First-principles data

We ran r2SCAN on an O vacancy with added 2 F near the interface of amorphous SiO2 on amorphous InGaZnO4 (0.8 Å into the amorphous InGaZnO4 from interface 1) (remark: one site in one model; a lower structure may be missing; includes a wider rearrangement of the stack; not checked against measurements) and found that its passivation energy gain relative to 2 free F atoms (positive = bound), for charge +2 both with and without the added atoms is 6.90 eV and its total binding energy with respect to 2 isolated F atoms (positive = stable), Fermi level at the a-InGaZnO4 valence band edge is 6.90 eV.
We ran r2SCAN on V_O + 2 F near the a-HfO2/a-InGaZnO4 interface (depth in a-InGaZnO4 = 0.8 Å, relative to interface 1) (remark: one site in one model; a nearby site is lower; a lower state of another sort isn't counted; includes a wider rearrangement of the stack; a lower structure may be missing; not checked against measurements) and found that its total binding energy with respect to 2 isolated F atoms (positive = stable), Fermi level at the a-InGaZnO4 valence band edge is 5.55 eV, its total binding energy with respect to 2 isolated F atoms (positive = stable), Fermi level at the middle of the a-InGaZnO4 band gap is 7.06 eV and its total energy gain from adding 2 free F atoms, with the Fermi level at the bottom of the conduction band of amorphous InGaZnO4 is 8.57 eV.
When a regular C-C bond with added 2 F near the interface of SiO2 on the polar faces of 4H-SiC (model 4) (depth 1.1 Å in the 4H-SiC, SiO2 on Si-face (0001), interface 1) is calculated with HSE06 (remark: one site in one model; the defect moves or rebonds away from this site; the passivant doesn't stay bonded at the defect; not checked against measurements), the passivation energy gain relative to 2 free F atoms (positive = bound), for charge +1 both with and without the added atoms is 5.75 eV.
We ran HSE06 on an O vacancy with added 2 F near the interface of amorphous HfO2 on amorphous In3GaZn2O8 (6.4 Å into the amorphous In3GaZn2O8 from interface 1) (remark: one site in one model; not checked against measurements) and found that its passivation energy gain relative to 2 free F atoms (positive = bound), for charge 0 both with and without the added atoms is 8.37 eV.
When V_O + 2 F near the a-Al2O3/a-InGaZn4O7 interface (depth in a-InGaZn4O7 = 6.4 Å, relative to interface 1) is calculated with r2SCAN (remark: one site in one model; a lower structure may be missing; not checked against measurements), the total binding energy with respect to 2 isolated F atoms (positive = stable), Fermi level at the a-InGaZn4O7 valence band edge is 7.18 eV and the total binding energy with respect to 2 isolated F atoms (positive = stable), Fermi level at the middle of the a-InGaZn4O7 band gap is 8.50 eV.
When an O vacancy with added 2 F near the interface of Al2O3 on Al0.25Ga0.75N(0001) (amorphous Al2O3 on Al0.25Ga0.75N(000-1) (N face), interface no. 2, 1.1 Å from the interface into the Al2O3) is calculated with r2SCAN (remark: one site in one model; a nearby site is lower; a lower state of another sort isn't counted; a lower structure may be missing; not checked against measurements), the binding energy (positive if bound) relative to 2 free F atoms (Fermi level at the VBM of Al0.25Ga0.75N) is 8.70 eV.
When V_O + 2 F near the a-Al2O3/a-InGaZnO4 interface (depth in a-Al2O3 = 5.1 Å, relative to interface 1) is calculated with HSE06 (remark: one site in one model; a nearby site is lower; a lower state of another sort isn't counted; a lower structure may be missing; not checked against measurements), the total binding energy with respect to 2 isolated F atoms (positive = stable), Fermi level at the a-InGaZnO4 valence band edge is 4.90 eV, the total binding energy with respect to 2 isolated F atoms (positive = stable), Fermi level at the middle of the a-InGaZnO4 band gap is 7.53 eV and the total energy gain from adding 2 free F atoms, with the Fermi level at the bottom of the conduction band of amorphous InGaZnO4 is 10.15 eV.
When V_O + 2 F near the a-HfO2/a-InGaZn4O7 interface (depth in a-InGaZn4O7 = 1.8 Å, relative to interface 1) is calculated with r2SCAN (remark: one site in one model; not checked against measurements), the passivation energy gain relative to 2 free F atoms (positive = bound), for charge 0 both with and without the added atoms is 9.52 eV.
We ran HSE06 on V_O + 2 F near the a-HfO2/a-InGa3Zn2O8 interface (depth in a-InGa3Zn2O8 = 6.3 Å, relative to interface 1) (remark: one site in one model; not checked against measurements) and found that its passivation energy gain relative to 2 free F atoms (positive = bound), for charge 0 both with and without the added atoms is 8.52 eV and its total energy gain from adding 2 free F atoms, with the Fermi level at the bottom of the conduction band of amorphous InGa3Zn2O8 is 8.52 eV.
When an O vacancy with added 2 F near the interface of Al2O3 on GaN(0001) (amorphous Al2O3 on GaN(0001) (Ga face), interface no. 1, 0.8 Å from the interface into the Al2O3) is calculated with HSE06 (remark: one site in one model; a lower structure may be missing; not checked against measurements), the binding energy (positive if bound) relative to 2 free F atoms (Fermi level at the VBM of GaN) is 6.24 eV and the binding energy (positive if bound) relative to 2 free F atoms (Fermi level at mid-gap of GaN) is 9.45 eV.
When a regular Si-Si bond with added 2 F near the interface of SiO2 on Si(001) (model 2) (at a depth of 1.9 Å in the Si from interface 1) is calculated with HSE06 (remark: one site in one model; not checked against measurements), the passivation energy gain relative to 2 free F atoms (positive = bound), for charge +2 both with and without the added atoms is 8.83 eV, the passivation energy gain relative to 2 free F atoms (positive = bound), for charge 0 both with and without the added atoms is 9.42 eV, the binding energy (positive if bound) relative to 2 free F atoms (Fermi level at the VBM of Si) is 9.42 eV, the binding energy (positive if bound) relative to 2 free F atoms (Fermi level at mid-gap of Si) is 9.42 eV and the binding energy (positive if bound) relative to 2 free F atoms (Fermi level at the CBM of Si) is 9.42 eV.
When an O vacancy with added 2 F near the interface of HfO2 on Si(001) (0.3 Å into the amorphous HfO2 from interface 1, the upper (001) face of Si against HfO2) is calculated with r2SCAN (remark: one site in one model; the defect moves or rebonds away from this site; a nearby site is lower; not checked against measurements), the passivation energy gain relative to 2 free F atoms (positive = bound), for charge 0 both with and without the added atoms is 10.48 eV, the binding energy (positive if bound) relative to 2 free F atoms (Fermi level at the VBM of Si) is 10.48 eV, the binding energy (positive if bound) relative to 2 free F atoms (Fermi level at mid-gap of Si) is 10.48 eV and the binding energy (positive if bound) relative to 2 free F atoms (Fermi level at the CBM of Si) is 10.48 eV.